DFT results

formula & symmetry & method & remark & E_mix (ref. AuLi4 and CuLi4, both I4/m) [meV/atom] \\
\hline
CuAu3Li16 & I4/m, #87 & WC & doubtful: it includes the strain energy of another functional's geometry & 0.316 \\